First-principles data

1. rearranged model of F-containing a-SiO2 with HF adsorbed at an areal density of 0.7 nm⁻², surface area of 1.45 nm² per cell: r2SCAN+rVV10 (remark: a rebuilt layer, which a real surface needn't reach; one patch of a glass that a learned potential made) shift of the vacuum level from the unmodified surface (against the potential deep in the slab) -0.23 eV